crystal & symmetry & system & theory & theoretical largest energy gap near the Fermi level [eV] & theoretical energy of the lowest unoccupied state relative to the highest occupied state [eV] \\
\hline
Ba2HgS3 & Pnma, no. 62 & sulfur-site oxygen (site 1 of 3), 1/24 substitution & WC & 1.348 & 1.348 \\
CsBeBr3 & R3m, no. 160 & bromine-site chlorine, 1/27 substitution & GGA-PBEsol & 4.280 & 4.280 \\